Calculated properties

## Y₂Zn₁₇ [R-3m, #166], uniaxially strained by -1.2% along [0001]
PET-OMat-S (machine-learned potential) results
energy relative to the unstrained cell: 0.952 meV/atom
uniaxial stress, positive in tension: -1.595 GPa

## GaBPSb [P3m1], +1.6% biaxial strain in the (10-10) plane
LDA results
energy relative to the unstrained cell: 6.726 meV/atom
mean in-plane stress, positive in tension: 3.546 GPa

## TiBiRu₂O₆ [R3, #146]
LAK results
calculated band gap: 0.00 eV

## MgAg₂ [Immm, #71]
PET-OMat-S (machine-learned potential) results
remark: doubtful
formation energy: -0.19 eV per atom

## SnSiGe2 [P3m1], +1.6% biaxial strain in the (0001) plane
PBE results
strain normal to the (0001) plane: -0.707 %

## HfSnGeSiS8 [P2]
MACE-MPA-0 (machine-learned potential) results
bulk modulus: 30 GPa

## 2H-tungsten disulfide [P6₃/mmc, #194], [11-20] axis strained by -2.25%, remaining dimensions unchanged
GFN1-xTB (tight binding) results
remark: doubtful: it relaxed to a cell whose proportions differ from the given one's by over 8%
calculated band gap: 1.82 eV
experiment: unstrained WS2 (P63/mmc): band gap 1.35 eV (indirect, bulk)

## theta-CuGa₂, -1.5% isotropic strain within the (001) plane
PBEsol results
strain normal to the (001) plane: 0.971 %

## CdHgSeTe [P3m1, #156]
PET-OMAD-S (machine-learned potential) results
lowest optical phonon at the zone centre (negative if imaginary): 21.84 cm⁻¹

## SnSi₅C₆ [R3, #146], -1.6% isotropic strain within the (0001) plane
PBE+D3(BJ) results
hole mass (harmonic mean over directions): 0.652 m_e

## Pb₇S₆Se [C2/m, #12], uniaxially strained by +2% along [001]
CHGNet 0.3.0 (machine-learned potential) results
energy relative to the unstrained cell: 0.535 meV/atom
uniaxial stress, positive in tension: 0.331 GPa

## TaNbC2 [P4/mmm]
PBEsol results
density of states within about 0.4 eV of the Fermi level: 0.335 states/eV per atom

## potassium metaantimonate (KSbO₃) [R-3, #148]
LDA results
remark: doubtful
hole mass (harmonic mean over directions): 3.930 m_e

## HgBaBi [P-6m2, #187]
PBEsol results
volume: 35.1 Å³ per atom

## lithium tantalate (LiTaO₃) [Cmcm, #63]
RPBE results
remark: doubtful: it includes the strain energy of another functional's geometry
formation energy: -2.43 eV per atom
experiment: LiTaO3 (hexagonal, R3c): formation enthalpy -1419.2 kJ/mol, or -2.9418 eV/atom (298 K)

## smithsonite (ZnCO3) [R-3c]
PBEsol results
lowest optical phonon at the zone centre (negative if imaginary): 146.0 cm⁻¹
mean electronic relative permittivity: 3.513
long-wavelength refractive index (mean over directions): 1.874
birefringence (extraordinary less ordinary index): -0.252
experiment: refractive index 1.7, size of the birefringence 0.225 (smithsonite, at 589 nm)

## LaYSc2O6 [P-3m1]
LDA results
lattice constant a: 3.612 Å
lattice constant c: 12.04 Å
density: 5.049 g/cm³
mean distance to the nearest neighbour: 2.079 Å
shortest distance from O to its first shell of neighbours: 1.986 Å
longest distance from O to its first shell of neighbours: 2.085 Å

## AlBN₂ [Pmc2₁, #26], uniaxially strained by +1% along [100]
GW (G0W0 from PBE) results
calculated smallest direct gap: 6.143 eV

## B₂NAs [P3m1, #156]
SevenNet-l3i5 (machine-learned potential) results
remark: doubtful: it relaxed to a cell whose proportions differ from the given one's by over 8%
volume: 9.2 Å³ per atom

## zirconium titanate (ZrTiO₄) [P-4m2, #115], at 4 GPa
SevenNet-0 (machine-learned potential) results
volume: 10.6 Å³ per atom

## germanium monosulfide (GeS), ultrathin sheet
PBEsol results
electron affinity: 3.31 eV

## GaScO₃ [Cm, #8]
PBEsol results
density: 4.829 g/cm³
mean distance to the nearest neighbour: 1.944 Å
lattice constant a: 11.78 Å
lattice constant b: 3.090 Å
lattice constant c: 6.418 Å
β of the conventional cell: 106.7 °

## As₂P₅I₃ [Cm, #8]
PBE+D3(BJ) results
density: 4.383 g/cm³
mean distance to the nearest neighbour: 2.491 Å
lattice constant a: 14.80 Å
lattice constant b: 3.418 Å
lattice constant c: 11.01 Å
β of the conventional cell: 111.1 °

## aluminum vanadate (AlVO₄) [Cmmm, #65]
PBEsol results
remark: doubtful: the gap is so narrow that the bands may be inverted
hole mass (harmonic mean over directions): 1.682 m_e

## RuCoSi4 [R-3m]
MACE-MPA-0 (machine-learned potential) results
remark: doubtful: it relaxed to a cell whose proportions differ from the given one's by over 8%
formation energy: -0.36 eV per atom

## CdPbTe₂ [P-4m2, #115]
LDA results
calculated smallest direct gap: 1.084 eV

## Y₄P₂Te₃ [P-6m2, #187]
r2SCAN results
density: 4.772 g/cm³
mean distance to the nearest neighbour: 2.979 Å
lattice constant a: 9.000 Å
lattice constant c: 3.970 Å
mean distance from the Te site to its 4 nearest neighbours: 2.914 Å

## Si₂GeN₄ [P2₁/m, #11], uniaxially strained by +1% along [010]
PET-OMAD-S+D3(BJ) (machine-learned potential) results
volume: 11.0 Å³ per atom

## Ba2TiSnO6 [P4/mmm], +2.4% uniaxial strain along [001]
LDA+U results
electron effective mass: 0.31 electron masses

## TaW2MoSe8 [Pmm2], +2% biaxial strain in the (010) plane
PBE+D3(BJ) results
volume: 20.8 Å³ per atom

## NaGaS₂ [P-6m2, #187], keeping the InGaS₂ lattice
LDA results
density of states within about 0.2 eV of the Fermi level: 0.597 states/eV per atom

## ZrNbNi2 [Pm]
PBEsol results
volume: 15.1 Å³ per atom